{"formula": "LaZn (110)/AgGaSe₂ (101) stack", "xc": "r2SCAN+rVV10", "remark": "this method failed a lab check: work of separation", "work of separation per unit area [J/m²]": 1.72}
{"formula": "rhombohedral Ga₂O₃ (0001)/GeSb₂Te₄ (0001) stack", "xc": "r2SCAN+rVV10", "work of separation per unit area [J/m²]": 0.438, "closest atomic contact across the interface [Å]": 2.89, "interfacial dipole energy [eV]": 0.906}
{"formula": "I4/mmm Ba2PbO4(110) on R-3 CaPdF6(01-12)", "xc": "r2SCAN+rVV10", "work of separation per unit area [J/m²]": 0.929, "closest atomic contact across the interface [Å]": 2.21, "interfacial dipole energy [eV]": -1.20}
{"formula": "MgPd (110)/Ru (101̄0) stack", "xc": "r2SCAN+rVV10", "work of separation per unit area [J/m²]": 3.46, "closest atomic contact across the interface [Å]": 2.61, "contact potential difference [eV]": -0.608}
{"formula": "Fm-3m Rb2PbCl6(111) on P42/nmc ZrO2(101)", "xc": "r2SCAN+rVV10", "work of separation per unit area [J/m²]": 0.450, "closest atomic contact across the interface [Å]": 2.82, "interfacial dipole energy [eV]": -1.16}
{"formula": "I41/a SrMoO4(112) on I4/mmm Ca4Sb2O(001)", "xc": "r2SCAN+rVV10", "work of separation per unit area [J/m²]": 0.649, "closest atomic contact across the interface [Å]": 2.18, "interfacial dipole energy [eV]": 0.132}
{"formula": "Ba₄Sb₂O (001)/Ta₃N₅ (110) stack", "xc": "r2SCAN+rVV10", "work of separation per unit area [J/m²]": 1.24, "closest atomic contact across the interface [Å]": 2.73, "interfacial dipole energy [eV]": -0.913}
{"formula": "Fe₃Si (100)/Cu (100) stack", "xc": "r2SCAN+rVV10", "work of separation per unit area [J/m²]": 3.23, "closest atomic contact across the interface [Å]": 2.37, "contact potential difference [eV]": -0.382}
{"formula": "KBr (100)/Si₂N₂O (010) stack", "xc": "r2SCAN+rVV10", "work of separation per unit area [J/m²]": 1.34, "closest atomic contact across the interface [Å]": 2.34, "interfacial dipole energy [eV]": -1.25}
{"formula": "SrS₂ (112)/SrCuAs (101̄2) stack", "xc": "r2SCAN+rVV10", "work of separation per unit area [J/m²]": 1.19, "closest atomic contact across the interface [Å]": 2.21, "interfacial dipole energy [eV]": -0.235}
{"formula": "BeO (112̄0)/NaF (100) stack", "xc": "r2SCAN+rVV10", "work of separation per unit area [J/m²]": 1.04, "closest atomic contact across the interface [Å]": 2.06, "interfacial dipole energy [eV]": 3.11}
{"formula": "Bi₂GeO₅ (100)/Si (100) stack", "xc": "r2SCAN+rVV10", "work of separation per unit area [J/m²]": 2.82, "closest atomic contact across the interface [Å]": 1.63, "interfacial dipole energy [eV]": 1.17}